Calculated properties

At the PBEsol on r2SCAN geometries level, Ru interstitial in amorphous SiOCN with an H content of 11% (in charge state +2, EF = (E_VBM + E_CBM)/2, averaged over the most favourable site per cell) (remark: not checked against measurements; the glass is a bond-switching model; an electronic state is unsure; this method may prefer other sites) shows a solution energy (against bulk Ru) of 6.50 eV and a solution energy (against a free Ru atom) of -1.27 eV.
At the r2SCAN on r2SCAN+rVV10 geometries level, one Xe atom in amorphous SiO₂ (OH/Si = 1/6, modeled as Si₃₆O₇₅H₆) (site of lowest insertion energy in one supercell, nearest atom of the unperturbed glass 3.49 Å from its center, tightest contact Xe–O 3.56 Å) (remark: not checked against measurements; the glass is a bond-switching model) shows a solution energy (from the free gas, negative if bound) of -0.09 eV.
According to HSE06 on r2SCAN geometries, an extra Al atom in borophosphosilicate glass with 3 B and 2 P per 14 Si (in charge state +2, EF = (E_VBM + E_CBM)/2, averaged over the most favourable site per cell) (remark: not checked against measurements; the glass is a bond-switching model; charge or spin leaves the guest in some cells) has a solution energy (against a free Al atom) of -2.86 eV.
At the r2SCAN on r2SCAN+rVV10 geometries level, one NH3 molecule in organosilicate glass (SiCOH) with 25% of its bridges as Si-CH₂-Si (Si₃₂C₁₆O₄₈H₃₂ model) (min.-energy site, 1 cell, d(center–nearest atom) = 2.22 Å in pristine glass, min. contact d(H···H) = 2.28 Å) (remark: not checked against measurements; the glass is a bond-switching model) shows a solution energy (from the free gas, negative if bound) of -0.27 eV.
According to r2SCAN+rVV10 on rescaled r2SCAN geometries, Cl trapped at a vacancy of Ru in RuAl (space group Pm-3m) (Cl next to 8 Al and 3 Ru, including the vacancy's formation, Cl taken from Cl2 gas, removed Ru referred to the pure element) (remark: not checked against measurements) has a solution energy (without zero-point energy) of 2.75 eV and a solution energy (with zero-point energy from r2SCAN) of 2.76 eV.
At the rev-vdW-DF2 on r2SCAN+rVV10 geometries level, one H2O molecule in amorphous phase of Si₄O₅N₂ (site of lowest insertion energy in one supercell, nearest atom of the unperturbed glass 2.3 Å from its center, tightest contact H–O 1.82 Å) (remark: not checked against measurements; a learned potential made the glass; for the intact gas, which may also react with the glass) shows a solution energy (from the free gas, negative if bound) of -0.58 eV.
At the r2SCAN+rVV10 on r2SCAN geometries level, an extra Ga atom in organosilicate glass (SiCOH) with two methyl groups to three Si (charge 0, mean over cells' lowest sites) (remark: not checked against measurements; the glass is a bond-switching model) shows a solution energy (against bulk Ga) of 2.54 eV and a solution energy (against a free Ga atom) of -0.49 eV.
At the PBEsol on r2SCAN geometries level, interstitial Ru in amorphous La₂Si₂O₇ (in charge state +2, EF = (E_VBM + E_CBM)/2, averaged over the most favourable site per cell) (remark: not checked against measurements; a learned potential made the glass) shows a solution energy (against bulk Ru) of 3.27 eV and a solution energy (against a free Ru atom) of -4.50 eV.
At the r²SCAN level, interstitial Cu in amorphous Nb₂O₅ (in charge state +2, EF = (E_VBM + E_CBM)/2, averaged over the most favourable site per cell) (remark: not checked against measurements; a learned potential made the glass; the glass settled further in some cells) shows a solution energy (against bulk Cu) of -0.68 eV and a solution energy (against a free Cu atom) of -4.58 eV.
According to RPBE on r2SCAN geometries, Co on Ti's site in TiN (space group Fm-3m) (remark: not checked against measurements) has a solution energy (against bulk Co and bulk Ti) of 3.88 eV.
According to r2SCAN+rVV10, one N2 molecule in SiO₂ (amorphous, densified) (site of lowest insertion energy in one supercell, nearest atom of the unperturbed glass 2.89 Å from its center, tightest contact N–O 2.78 Å) (remark: not checked against measurements; the glass is a bond-switching model) has a solution energy (from the free gas, negative if bound) of -0.15 eV and a zero-point correction to the solution energy of 0.04 eV.
According to RPBE on r2SCAN geometries, the Pd(Al) defect in tetragonal TiAl₃ (titanium trialuminide) (space group No. 139) (lowest-energy inequivalent site) (remark: not checked against measurements) has a solution energy (against bulk Pd and bulk Al) of -0.23 eV.